Computed values

At the r2SCAN level, Sc3Co2Ge7 (Cmmm, no. 65) shows a worst-axis resistivity scaling figure of merit ρ0 × λ of 39.8 ×10⁻¹⁶ Ω m². According to r²SCAN shifted to the HSE06 gap, K3CuPd2F9 (C2/m) has a direct optical absorption onset E_onset at 1 μm⁻¹ of 3.11 eV, a calculated optical absorption onset relative to Eg of 0.01 eV, a direct optical absorption onset E_onset at 10 μm⁻¹ of 3.39 eV, an absorption coefficient at 589 nm from direct transitions of 0.00 per μm and a maximum theoretical PV efficiency for a 0.5-micrometer-thick absorber (direct absorption only) of 3.3 %. At the r2SCAN level, Mg2Ni2Sn (C2/c, no. 15) shows a Ni 3d electron count per atom (filled states) of 9.1, a Ni 3d-band center vs. EF (occupied states) of -1.76 eV, a Sn 5s electron count per atom (filled states) of 1.6, a Sn 5s-band center vs. EF (occupied states) of -8.19 eV, a Sn 5p electron count per atom (filled states) of 3.7 and a Sn 5p-band center vs. EF (occupied states) of -3.66 eV. At the r²SCAN+U level, Mn12O7F17 (P1, no. 1) shows an atomic volume of 11.7 Å3/atom. According to r²SCAN+rVV10, HfTaSe4 (C2/m) has an unscreened plasma frequency of 3.49 eV, an RMS Fermi velocity of 5.70 ×10⁵ m/s, a resistivity–mean free path product (ρλ) of 23.5 ×10⁻¹⁶ Ω m², a plasma frequency along the direction where it is lowest of 1.12 eV, a largest intraband plasma frequency of 4.47 eV and a ρ0λ along the best axis of 14.9 ×10⁻¹⁶ Ω m². At the r2SCAN level, TaNi2Zn (Fm-3m, no. 225) shows an average Bader charge of Ta of 1.26 e, an average Bader charge of Ni of -0.66 e and an average Bader charge of Zn of 0.07 e. According to r2SCAN, CsCl-type LuHg has a 5d-projected local density of states at the Fermi level per eV per lutetium atom of 0.77, a 4f-projected local density of states at the Fermi level per eV per lutetium atom of 0.001 and a 5d-projected local density of states at the Fermi level per eV per mercury atom of 0.029. At the r²SCAN shifted to the HSE06 gap level, RbPbPO4 (P2_1/m, no. 11) shows a refractive index at 589 nm nearly normal to the ab plane of 1.74, a nb(589 nm) of 1.77 and a principal refractive index at 589 nm (9° from a) of 1.79. According to r²SCAN+rVV10, Pb3SnBr8 (R-3m, no. 166) has a first-neighbor distance r(Sn–Br) of 3.00 Å and a first-neighbor distance r(Pb–Br) of 3.03 Å. At the r2SCAN level, BaCu3P3 (Pm-3n, no. 223) shows an interband ε2 at 0.5 eV of 46, an interband ε2 at 0.75 eV of 21, an interband ε2 at 1 eV of 30, an interband ε2 at 1.25 eV of 37, an interband ε2 at 1.5 eV of 34 and an interband ε2 at 2 eV of 7.5. According to r²SCAN+rVV10, CeSb3S6 (P2_1/m, no. 11) has a first-neighbor distance r(Sb–S) of 2.45 Å and a first-neighbor distance r(Ce–S) of 2.88 Å. According to r2SCAN, Pr(HCO2)3 (R3m, no. 160) has an average Bader charge of Pr of 2.37 e, an average Bader charge of H of 0.12 e, an average Bader charge of C of 1.68 e and an average Bader charge of O of -1.30 e. At the r2SCAN level, LiSnF3 (R3m, no. 160) shows an in-plane (ab) hole effective mass of 2.2 m_e and an effective hole mass along the crystallographic c axis of 2.6 m_e. At the r²SCAN+rVV10 level, BaAgScSe3 (P2_1/m, no. 11) shows a formation energy from the elements of -1.69 eV per atom. At the r2SCAN level, Ni8RhSe8 (Fm-3m, no. 225) shows a 3d-projected local density of states at the Fermi level per eV per nickel atom of 0.94, a 4d-projected local density of states at the Fermi level per eV per rhodium atom of 0.79 and a 4p-projected local density of states at the Fermi level per eV per selenium atom of 0.60. According to r2SCAN, YSc5Ni6 (Cmmm, no. 65) has a bare Drude plasma energy of 5.73 eV, a lowest of the three principal unscreened plasma energies of 5.60 eV, a lowest-energy plasmon of 13.11 eV, a plasmonic quality factor −ε1/ε2 at 633 nm of 0.14, an opaque-surface solar absorptance α_sol of 41 % and a light transmittance τv of a 10 nm layer of 46 %. At the r2SCAN level, Pd2Ag3Au (Cmmm, no. 65) shows an average Bader charge of Pd of -0.12 e, an average Bader charge of Ag of 0.17 e and an average Bader charge of Au of -0.26 e. According to r²SCAN+rVV10, C12H15NO6 (P2_1, no. 4) has an average electron effective mass of 38.00 m_e. According to r2SCAN, HfFe2Pd9 (P4/mmm) has a stiffness matrix element C11 of 250 GPa, a stiffness matrix element C12 of 156 GPa, a stiffness matrix element C13 of 156 GPa, a stiffness matrix element C33 of 248 GPa, a stiffness matrix element C44 of 104 GPa and a stiffness matrix element C66 of 101 GPa. According to r2SCAN, Pd5Bi (C2/m, no. 12) has an optical absorption per unit volume of a small spherical particle in water between 400 and 700 nm of 17 μm²/μm³ and an optical absorption per unit volume of a small spherical particle in water between 700 and 1350 nm of 3.8 μm²/μm³. At the r2SCAN level, La4B6O15 (C2/c, no. 15) shows an average QTAIM atomic volume of La of 18.0 Å3, an average QTAIM atomic volume of B of 1.2 Å3 and an average QTAIM atomic volume of O of 12.6 Å3. According to r²SCAN+U, KTl2NpBr6 (P21/c) has an average QTAIM atomic volume of K of 22.2 Å3, an average QTAIM atomic volume of Tl of 34.2 Å3, an average QTAIM atomic volume of Np of 22.1 Å3 and an average QTAIM atomic volume of Br of 42.7 Å3. According to r²SCAN+rVV10, ZrNbSe4 (P2/m, no. 10) has a calculated bandgap energy of 0.00 eV. At the r2SCAN level, ErAl3(BO3)4 (R32, no. 155) shows an O 2p electron count per atom (filled states) of 5.0 and a centroid of the occupied O 2p PDOS (E_VBM = 0) of -2.96 eV. According to r²SCAN shifted to the HSE06 gap, IrSbSe (P2_1/c, no. 14) has a principal index of refraction at λ = 589 nm with vibration direction 42° from c of 4.45, a nb(589 nm) of 4.88 and a principal refractive index at 589 nm (28° from a) of 4.99. At the r²SCAN+U shifted to the HSE06 gap level, CsCeCl4 (Cmcm, no. 63) shows a long-wavelength refractive index of 1.55, a high-frequency dielectric constant of 2.40, an index of refraction at 589 nm of 1.56, an optical anisotropy Δn in the long-wavelength limit of 0.017, a birefringence Δn at 589 nm of 0.018 and an Abbe's number of 56. At the r2SCAN level, Ti4CSb2N (P-3m1, no. 164) shows a width of the hyperbolic region of 0.00 eV and an average interband ε₂ between 800 and 2500 nm of 36. According to r2SCAN, ThCmO4 (I41/amd) has an atomic volume of 13.9 Å3/atom. At the r2SCAN level, BaCa3Zn2 (C2/m) shows a formation energy from the elements of -0.13 eV per atom. According to HSE06, Ba2NiAsN (P4/mmm, no. 123) has a calculated bandgap energy of 0.00 eV. At the r2SCAN level, Pa2N3F (C2/m) shows an average QTAIM atomic volume of Pa of 15.8 Å3, an average QTAIM atomic volume of N of 13.1 Å3 and an average QTAIM atomic volume of F of 10.8 Å3. At the r2SCAN level, MgPd2Sn (P4/mmm, no. 123) shows an average QTAIM atomic volume of Mg of 5.6 Å3, an average QTAIM atomic volume of Pd of 21.4 Å3 and an average QTAIM atomic volume of Sn of 18.7 Å3.